DFT results

Ag1 La1 Zn2 in Fm-3m; PET-OMat-S (machine-learned potential); formation energy: -0.27 eV/atom